Within CHGNet 0.3.0+D3(BJ) (machine-learned potential), a sheet of HfZrTiSnS8 is found to have a mixing energy relative to isostructural Hf₂TiSnS₈ and Zr₂TiSnS₈ sheets of 0.325 meV/atom.